| Crystal | Symmetry | Case | Functional | Calculated energy gap [eV] |
|---|---|---|---|---|
| trigonal Cd$_7$ZnS$_8$ | #156 | +0.8% biaxial strain parallel to (11-20) | PW91 | 1.19 |
| tetragonal Sr$_3$Zr$_3$In$_2$C$_2$ | #115 | - | WC | 0.00 |
| monoclinic SnGe$_2$O$_6$ | #5 | - | GGA-PBEsol | 2.58 |
| B3AlP2Sb2 | Amm2 | +3.6% shear strain between [100] and [010] | r²SCAN | 0.00 |